Simulation summary

Sillén-type BaBiO2Br in Cmcm, orthorhombic / r²SCAN / shortest Bi–O bond length 2.20 Å / shortest Ba–O bond length 2.66 Å / shortest Ba–Br bond length 3.42 Å